{"formula": "O vacancy binding two H atoms in amorphous In-Ga-Zn-O (In:Ga:Zn = 1:2:1)", "case": "averaged across sites", "xc": "HISS", "remark": "a learned potential made the glass; not checked against measurements", "transition level below conduction band (+2/0) [eV]": -0.17, "transition level below conduction band (+2/0, after any downhill hop at each charge) [eV]": -0.07}
{"formula": "single F-for-O substitution in an amorphous oxide with cation composition In:Ga:Zn = 2:1:2", "case": "on O site, pre-defect bond distances to Ga/Zn/In = 1.80/1.96/2.10 Å", "xc": "HISS", "remark": "a learned potential made the glass; not checked against measurements; one site in one model", "transition level below conduction band (+1/-1) [eV]": -0.53}
{"formula": "amorphous InGaZnO4 (quenching rate = 3 K/ps) with one O atom replaced by N", "case": "at an O site with original bond lengths of 1.84 and 1.86 Å (Ga–O) and 2.20 Å (In–O)", "xc": "HSE06 (relaxed in HSE06)", "remark": "a learned potential made the glass; not checked against measurements, and a related check on crystals missed; the RPA puts such levels lower in energy; one site in one model; includes a lasting rearrangement of the glass", "transition level below conduction band (+1/-1) [eV]": 1.27}
{"formula": "O at an interstitial site in amorphous In-Ga oxide (In:Ga = 1:1 at. ratio)", "case": "site that forms a peroxide in charge state 0, with one O bonded to Ga at 2.00 Å and In at 2.16 Å and the other to In at 2.22, 2.34 and 2.53 Å", "xc": "HSE06 (relaxed in HSE06)", "remark": "a learned potential made the glass; not checked against measurements, and a related check on crystals missed; the RPA puts such levels lower in energy; one site in one model", "transition level below conduction band (0/-2) [eV]": 0.93}
{"formula": "single N-for-O substitution in an amorphous oxide with cation composition In:Ga:Zn = 10:1:1", "case": "O site originally coordinated by Ga (1.86 Å) and three In (2.18, 2.24 and 2.28 Å)", "xc": "r2SCAN meta-GGA", "remark": "a learned potential made the glass; not checked against measurements, and a related check on crystals missed; a single hole may be bound too weakly; one site in one model", "transition level below conduction band (+1/0) [eV]": 0.63, "transition level below conduction band (0/-1) [eV]": 0.85, "transition level above valence band (+1/0) [eV]": 0.53, "transition level above valence band (0/-1) [eV]": 0.30}
{"formula": "self-trapped holes (a peroxide at charge +2) in amorphous In-Ga-Zn oxide (In:Ga:Zn = 1:4:1)", "case": "on atoms within a few Å of an O site at the top of the valence band, originally bonded to Ga at 1.83 Å, Ga at 1.84 Å, Zn at 1.96 Å", "xc": "HSE06 hybrid DFT", "remark": "a learned potential made the glass; not checked against measurements, and a related check on crystals missed; one site in one model", "transition level below conduction band (+2/0) [eV]": 1.89, "transition level above valence band (+2/0) [eV]": 1.03}
{"formula": "single N-for-O substitution in an amorphous oxide with cation composition In:Ga:Zn = 1:3:2", "case": "O position, pre-defect bond distances (Å): 1.85 (Ga), 2.06 (In), 2.12 (In), 2.47 (Zn)", "xc": "DD-PBE0", "remark": "a learned potential made the glass; not checked against measurements, and a related check on crystals missed; one site in one model", "transition level below conduction band (+1/-1) [eV]": 1.88, "transition level above valence band (+1/-1) [eV]": 2.20}
{"formula": "O at an interstitial site in amorphous In-Zn oxide (In:Zn = 1:1 at. ratio)", "case": "at a site where it rests at charge 0 as a peroxide ion, with O bonded to Zn at 2.01 Å, Zn at 2.09 Å, In at 2.22 Å, and O bonded to In at 2.15 Å, In at 2.46 Å", "xc": "DD-PBE0", "remark": "a learned potential made the glass; not checked against measurements, and a related check on crystals missed; one site in one model", "transition level below conduction band (0/-2) [eV]": 1.08, "transition level above valence band (0/-2) [eV]": 1.58}
{"formula": "O2 molecule at an interstitial site in amorphous InGaZnO with an In:Ga:Zn ratio of 2:3:1", "case": "site: beside a void, form at q = 0: triplet O2, metal bonds: none on the first O, Zn at 2.21 Å on the second O", "xc": "HSE06 hybrid DFT", "remark": "a learned potential made the glass; not checked against measurements, and a related check on crystals missed; one site in one model", "transition level below conduction band (0/-2) [eV]": 0.88, "transition level below conduction band (0/-1) [eV]": 1.25, "transition level below conduction band (-1/-2) [eV]": 0.51}
{"formula": "O-site F in amorphous Ga-Zn mixed oxide ([Ga]:[Zn] = 5:1)", "case": "at the oxygen site whose three bonds to gallium measured 1.87, 1.93 and 1.95 Å before defect formation", "xc": "HSE06 (relaxed in HSE06)", "remark": "a learned potential made the glass; not checked against measurements; one site in one model; includes a lasting rearrangement of the glass", "transition level below conduction band (+1/-1) [eV]": -0.07}
{"formula": "single Cl-for-O substitution in an amorphous oxide with cation composition In:Ga:Zn = 2:1:1", "case": "at the oxygen site bound to zinc at 1.99 and 2.02 Å and to indium at 2.15 and 2.17 Å prior to defect formation", "xc": "HSE06 (relaxed in HSE06)", "remark": "a learned potential made the glass; not checked against measurements; one site in one model; includes a lasting rearrangement of the glass", "transition level below conduction band (+1/-1) [eV]": -0.34}
{"formula": "V_O+2H complex in a-GaZnO (Ga:Zn = 1:1)", "case": "averaged across sites", "xc": "DD-PBE0", "remark": "a learned potential made the glass; not checked against measurements", "transition level below conduction band (+2/0) [eV]": 0.55, "transition level below conduction band (+2/0, after any downhill hop at each charge) [eV]": 0.66}
{"formula": "self-trapped holes (a peroxide at charge +2) in amorphous In-Zn oxide (In:Zn = 2:1)", "case": "on atoms within a few Å of an O site at the top of the valence band, originally bonded to Zn at 1.90 Å, Zn at 2.06 Å, In at 2.19 Å, In at 2.34 Å", "xc": "DD-PBE0", "remark": "a learned potential made the glass; not checked against measurements, and a related check on crystals missed; one site in one model", "transition level below conduction band (+2/0) [eV]": 1.31, "transition level above valence band (+2/0) [eV]": 1.28}
{"formula": "N on O's site in amorphous In2O3", "case": "at an O site originally bonded to In at 2.06 Å, In at 2.08 Å, In at 2.19 Å, In at 2.24 Å", "xc": "r2SCAN meta-GGA", "remark": "a learned potential made the glass; not checked against measurements, and a related check on crystals missed; a single hole may be bound too weakly; one site in one model", "transition level below conduction band (+1/0) [eV]": 0.45, "transition level below conduction band (0/-1) [eV]": 0.33, "transition level above valence band (+1/0) [eV]": 0.69, "transition level above valence band (0/-1) [eV]": 0.81}
{"formula": "single Cl-for-O substitution in an amorphous oxide with cation composition In:Ga:Zn = 1:1:2", "case": "O site originally coordinated by Zn (1.97 Å) and three In (2.12, 2.17 and 2.30 Å)", "xc": "HSE06 hybrid DFT", "remark": "a learned potential made the glass; not checked against measurements; one site in one model; includes a lasting rearrangement of the glass", "transition level below conduction band (+1/-1) [eV]": -0.01}
{"formula": "N on O's site in amorphous In-Ga-Zn oxide (In:Ga:Zn = 5:1:6)", "case": "mean over sites", "xc": "r2SCAN meta-GGA", "remark": "a learned potential made the glass; not checked against measurements, and a related check on crystals missed; the RPA puts such levels lower in energy", "transition level below conduction band (+1/-1) [eV]": 0.32}